First-principles data

When Hf2TeSe (Pc) is calculated with SCAN, the ΔE_mix vs. I41md HfSe and I41md HfTe is 62.83 meV/atom.